DFT results

At the r²SCAN level, CaPtF$_6$ (calcium hexafluoroplatinate) (#163) shows an isochoric specific heat at 298 K of 0.470 J/(g K).